{"compound": "hafnium(0001)/strontium metasilicate (10-1)", "method": "r2SCAN+rVV10", "remark": "this method failed a lab check: work of separation", "interface separation energy [J m-2]": 1.21}
{"compound": "zinc germanium arsenide (110)/zinc tin arsenide (110) stack", "method": "r2SCAN+rVV10 with dielectric-dependent hybrid r2SCAN band edges", "remark": "not checked against measurements", "VBO (ZnGeAs2 − ZnSnAs2) [eV]": 0.00, "CBO (ZnGeAs2 − ZnSnAs2) [eV]": 0.35}
{"compound": "PtCoO2(01-12)/lanthanum dihydride (110)", "method": "r2SCAN+rVV10", "interface separation energy [J m-2]": 1.95, "minimum interfacial distance [Å]": 2.46, "ΔΦ (PtCoO2 relative to LaH2) [eV]": 3.44}
{"compound": "largely disordered Lu on amorphous Al2O3 with 7 O/nm² between them", "method": "r2SCAN", "remark": "a learned potential made the glass; this method failed its lab check", "metal gate effective work function [eV]": 3.167}